First-principles data

Q: What does r2SCAN give for HfTlTe$_2$ (P3m1, no. 156)?
A: The mass density is 7.94 g/cm³, the decomposition energy (negative if stable) is 68 meV per atom, the atomization energy per atom is 3.92 eV atom⁻¹ and the N(E$_F$) is 0.62 per eV per atom.

Q: What does r²SCAN+D4 give for BOF (Pmn21)?
A: The mass density is 2.91 g/cm³ and the decomposition energy (negative if stable) is 34 meV per atom.

Q: What does r2SCAN give for Ca$_3$GeO$_5$ (Pmn2$_1$, no. 31)?
A: The total magnetic moment per atom is 0.00 μ_B/atom.

Q: What does PBEsol give for a 1.5 µm layer of doped (1 × 10¹⁵/cm³) AlGa$_3$As$_4$?
A: The mixing energy relative to the binary end members is 3.4 meV per atom.

Q: What does VASP (PBE, initial state) give for the F–Si(O)–Si–H dimer configuration at strain ε = −1%?
A: The left-atom Si 2p BE shift is 0.91 eV and the Si 2p CLS (right atom) is -0.17 eV.

Task: estimate the PBE result for SrAgSn (Pnma).
Answer: calculated band gap 0.00 eV

Q: What does r²SCAN+rVV10, against HSE06's band edges give for a substitutional Se impurity at the Br site (Se$_\text{Br}$) in BeCuBr$_3$ (P222$_1$, no. 17)?
A: The acceptor ionisation energy (E$_A$ − E$_V$) is 1.66 eV and the deepest defect energy level (above the VBM or below the CBM, whichever is closer) is 1.66 eV.

Task: estimate the r2SCAN result for Sr3Be4N4Te (I4/mcm).
Answer: mass density 4.41 g/cm³, decomposition energy (negative if stable) 28 meV per atom and atomization energy per atom 4.83 eV atom⁻¹